compound & symmetry & theory & elastic constant C44 [GPa] & Poisson's ratio (Hill average) & Vickers hardness (empirical estimate) [GPa] & longitudinal speed of sound in a polycrystal [km/s] & transverse speed of sound in a polycrystal [km/s] & elastic Debye temperature [K] \\
\hline
ordered In$_{0.2}$Ga$_{0.8}$P$_{0.6}$Sb$_{0.4}$ & R3m & PBEsol & 32.63 & 0.265 & 5.370 & 4.737 & 2.678 & 305.5 \\